Task: estimate the PBEsol on HSE06 geometries result for an interstitial Rh atom in 4H-SiC (4H polytype, charge +2, spin 1/2, about Cs symmetry, nucleus: Si with 4 C at 1.87 to 1.90 Å, 4.02 Å from the atom with the most spin, mean of 2 alike) (remark: the isotropic part lacks core polarization).
Answer: isotropic ²⁹Si hyperfine coupling a -10.9 MHz and axial ²⁹Si hyperfine coupling b (A∥ = a + 2b) -1.53 MHz

Task: estimate the HSE06 result for Au at a substitutional site next to Sb at a substitutional site in c-Si (charge 0, spin 1, about C3v symmetry, nucleus: Si with 4 Si at 2.34 to 2.36 Å, 5.85 Å from the atom with the most spin, mean of 3 alike) (remark: the ground state is unsure; the isotropic part lacks core polarization).
Answer: isotropic ²⁹Si hyperfine coupling a -6.14 MHz and axial ²⁹Si hyperfine coupling b (A∥ = a + 2b) -1.38 MHz